Calculations on the removal of one surface atom as SiCl(g) on O-modified Cl:Si0.5Ge0.5(100)-(2×1) (3.3 O adsorbed per nm², initially one Cl per dimer atom) (1.23 nm² supercell) with r2SCAN+rVV10 (remark: not checked against measurements; a rebuilt layer, which a real surface needn't reach; an upper bound; one random arrangement of the alloy) yield a removal energy at the easiest site found, with any ligands taken from the surface of 5.78 eV.
With r2SCAN+rVV10, we obtain for the removal of one surface atom as Cu(g) on Cu(100) slab, initially bare, with Cl surface coverage of 7.9 atoms per square nanometre (1.01 nm² supercell) (remark: not checked against measurements; an upper bound) a removal energy at the easiest site found, with any ligands taken from the surface of 4.44 eV.
Calculations on the removal of one surface atom as Al(g) on initially bare Al(110), after adsorbing 26.7 O per nm² (0.90 nm² cell) with r2SCAN+rVV10 (remark: not checked against measurements; a rebuilt layer, which a real surface needn't reach; an upper bound) yield a removal energy at the easiest site found, with any ligands taken from the surface of 5.72 eV.
With HSE06//r2SCAN+rVV10, we obtain for the removal of one surface atom as SiBr2(g) on Si(110), with one H on each top Si atom, after replacing 9.6 H per nm² by Br (1.25 nm² cell) (remark: not checked against measurements; a rebuilt layer, which a real surface needn't reach; an upper bound) a removal energy at the easiest site found, with any ligands taken from the surface of 3.43 eV.
With rev-vdW-DF2//r2SCAN+rVV10, we obtain for the removal of one surface atom as HfCl4(g) on initially clean m-HfO2(-111) with an adsorbed HCl density of 6.9 × 10¹⁴ cm⁻² (1.31 nm² supercell) (remark: not checked against measurements; a rebuilt layer, which a real surface needn't reach; an upper bound) a removal energy at the easiest site found, with any ligands taken from the surface of 4.03 eV.
With r2SCAN+rVV10, we obtain for the removal of one surface atom as GeF2(g) on germanium (100) surface, initially bare with p(2×2) buckled dimers, with 9.4 × 10¹⁴ F atoms/cm² adsorbed (1.28 nm² supercell) (remark: not checked against measurements; a rebuilt layer, which a real surface needn't reach; an upper bound) a removal energy at the easiest site found, with any ligands taken from the surface of 2.28 eV.
Calculations on the removal of one surface atom as GaF3(g) on GaN(0001), with NH2 on three in four of the top Ga atoms and NH3 on the rest, after replacing 2.9 NH2 per nm² by F (1.05 nm² cell) with r2SCAN+rVV10 (remark: not checked against measurements; an upper bound; the polar slab has an unscreened field) yield a removal energy at the easiest site found, with any ligands taken from the surface of 8.93 eV.
Calculations on the removal of one surface atom as Mo(g) on initially bare Mo(100), after adsorbing 7.6 S per nm² (0.79 nm² cell) with rev-vdW-DF2//r2SCAN+rVV10 (remark: not checked against measurements; an upper bound; r2SCAN+rVV10's magnetism here may be an artefact) yield a removal energy at the easiest site found, with any ligands taken from the surface of 6.71 eV.